{"formula": "LaRuCuGa2", "sg": "P4/nmm, No. 129", "xc": "r2SCAN meta-GGA", "colour CIELAB (L*)": 80, "colour CIELAB (a*)": 2, "colour CIELAB (b*)": 8, "colour CIELAB (C*)": 8}
{"formula": "HfZrMnRh", "sg": "P4mm", "xc": "r2SCAN meta-GGA", "remark": "metallic, and in good metals electrons carry most of the heat", "bulk over shear modulus": 2.29, "longitudinal sound speed [km/s]": 5.12, "transverse sound speed [km/s]": 2.69, "mean sound speed [km/s]": 3.01, "Debye temperature [K]": 352, "minimum lattice thermal conductivity [W/(m K)]": 0.90}
{"formula": "La2Ni9Al16", "sg": "Immm, No. 71", "xc": "r2SCAN meta-GGA", "electrons per atom (filled shells, Al 3p)": 2.3, "band centre from the Fermi level (filled shells, Al 3p) [eV]": -3.82}
{"formula": "Ra2UAmO6", "sg": "C2/m, No. 12", "xc": "r2SCAN+U", "formation energy [eV/atom]": -3.35}
{"formula": "Hg2BeTe3", "sg": "Cmc21, No. 36", "xc": "r2SCAN+rVV10", "gap slope with pressure [meV/GPa]": 69.0, "computed gap slope with log volume [eV]": -3.33, "computed least direct gap slope with log volume [eV]": -3.33, "hydrostatic bulk modulus [GPa]": 48.3}
{"formula": "La5CoAu2N", "sg": "Cmc21, No. 36", "xc": "r2SCAN meta-GGA", "states at the Fermi level per eV per atom of its element (La 5d)": 0.78, "states at the Fermi level per eV per atom of its element (La 4f)": 0.077, "states at the Fermi level per eV per atom of its element (Co 3d)": 0.30, "states at the Fermi level per eV per atom of its element (Au 5d)": 0.044, "states at the Fermi level per eV per atom of its element (N 2p)": 0.068}
{"formula": "HfTe3", "sg": "P21/m", "xc": "r2SCAN+rVV10", "states at the Fermi level per eV per atom of its element (Hf 5d)": 0.18, "states at the Fermi level per eV per atom of its element (Te 5s)": 0.015, "states at the Fermi level per eV per atom of its element (Te 5p)": 0.32}
{"formula": "MgMnI4", "sg": "R-3m", "xc": "r2SCAN+U+rVV10", "volume [Å³/atom]": 34.1}
{"formula": "Zr2Cr4Fe3C3", "sg": "C2/c, No. 15", "xc": "r2SCAN meta-GGA", "electrons per atom (filled shells, Zr 4d)": 3.0, "band centre from the Fermi level (filled shells, Zr 4d) [eV]": -2.87, "electrons per atom (filled shells, Cr 3d)": 5.1, "band centre from the Fermi level (filled shells, Cr 3d) [eV]": -2.45, "electrons per atom (filled shells, Fe 3d)": 6.6, "band centre from the Fermi level (filled shells, Fe 3d) [eV]": -2.65}
{"formula": "La2FePdSi4", "sg": "Amm2, No. 38", "xc": "r2SCAN meta-GGA", "magnetic moment [μB/atom]": 0.00}
{"formula": "Nb2PtSe2S4", "sg": "C2/m, No. 12", "xc": "r2SCAN+rVV10", "mean Bader charge (Pt) [e]": 0.17, "mean Bader charge (Nb) [e]": 1.82, "mean Bader charge (Se) [e]": -0.62, "mean Bader charge (S) [e]": -0.64}
{"formula": "NiRhCuZn", "sg": "F-43m, No. 216", "xc": "r2SCAN meta-GGA", "mean spins with what they induce (Ni) [μB]": 0.63}
{"formula": "TaNbCrRu", "sg": "P4mm, No. 99", "xc": "r2SCAN meta-GGA", "volume [Å³/atom]": 15.2}
{"formula": "Rb2NpSi3O9", "sg": "P63/m, No. 176", "xc": "r2SCAN meta-GGA", "electron effective mass [m_e]": 32.00}
{"formula": "Li2Mn(HPO4)(PO4)", "sg": "P21, No. 4", "xc": "r2SCAN+U", "computed band gap [eV]": 1.82}
{"formula": "LiCeTe2", "sg": "R-3m, No. 166", "xc": "r2SCAN+rVV10", "electron mass (in the ab plane) [m_e]": 1.4, "electron mass (along c) [m_e]": 1.1}